## In2TeSe, sheet
DFT-PBE results
lattice constant a: 4.219 Å
vertical height h between the lowest and highest atoms: 5.473 Å

## BrPZn2 (No. 156), free-standing 2D crystal, thickness of 2 layers
r2SCAN+D3(BJ) results
E_vac − E_CBM: 3.76 eV

## Hf3N8Nb5 (No. 25), neutral vacancy on the N sublattice (V_N) (site 1 of 4), 32-atom cell, chemical potentials of the pure elements
PET-MAD-S 1.6 (machine-learned potential) results
ΔEf: 2.87 eV

## ordered NbAs0.25P0.75 (No. 25), biaxially strained by -2% in the (001) plane (tetragonal {001})
LAK results
mean density of states in a window of roughly ±0.4 eV centred on EF: 0.248 states/eV per atom